Simulation summary

| compound | space group | system | theory | strain energy [meV/atom] | ⟨σ_∥⟩ (tension positive) [GPa] |
|---|---|---|---|---|---|
| BiSbSe2Te | R3m | +0.75% biaxial strain in the (0001) plane | LDA | 0.834 | 0.629 |
| Fe6CoNi | Amm2 | under biaxial strain of +0.5% in the (001) plane | EAM (force field) | 0.579 | 1.580 |
| C3Si | P-4m2 | (001) biaxial strain, ε_∥ = +2%, ε_⊥ = 0 | GFN1-xTB (tight binding) | 13.30 | 12.45 |
| ordered Ge0.25Si0.75 | P3m1 | (0001) biaxial strain, ε_∥ = +2.4%, ε_⊥ = 0 | CHGNet 0.3.0 (machine-learned potential) | 9.351 | 2.648 |